{"formula": "NaLuP2O6", "sg": "R3", "xc": "r2SCAN", "electron effective mass [m_e]": 1.17}